DFT results

tantalum niobium oxide TaNbO5 in Pm, no. 6, Cl substitutional on O (next to 2 Ta), 1 in 20 / SevenNet-l3i5 (machine-learned potential) / ΔE_sub: 2.97 eV
indium aluminum arsenide InAl2As3 in P3m1, no. 156, Zn substitutional on Al (site 2 of 2), 1 in 8 / PBE+D4 (remark: doubtful: it includes the strain energy of another functional's geometry) / ΔE_sub: 0.97 eV
ordered Ta0.25Nb0.75N in P-6m2, no. 187, Sn substitutional on Nb, 1 in 9 / PET-MAD-S 1.6 (machine-learned potential) / ΔE_sub: 4.99 eV
HfZrCN in R3m, no. 160, W substitutional on Zr, 1 in 7 / vdW-DF-cx (remark: doubtful: it includes the strain energy of another functional's geometry) / ΔE_sub: 2.88 eV